First-principles data

phosphosilicate glass with one P to eight Si (modelled as Si32P4O74), reaction P-O + HBr → P-Br + H-O of one molecule with one P-O bond, at one 1.54 Å bond picked as typical, with the attacked P bonded to 4 O, and the leaving O to 1 P and 1 Si at an angle of 157° to the bond, in the product | r2SCAN+rVV10 (remark: the glass is a bond-switching model) | r(P_attacked–O_leaving) 3.00 Å | P–Br distance (attacked atom to the molecule's Br) 2.17 Å | Br(molecule)–H(transferred) distance 4.16 Å | internuclear distance r from the migrating H to the leaving-group O 0.96 Å